Simulation summary

Calculations on ZnNi2TiLa (space group I-4m2, #119) with r2SCAN+rVV10 yield a formation enthalpy of -0.27 eV/atom.

With revTPSS, we obtain for Sn3Pb3Se2S4 (space group P1, #1) (remark: doubtful: it includes the strain energy of another functional's geometry) a formation enthalpy of -0.46 eV/atom.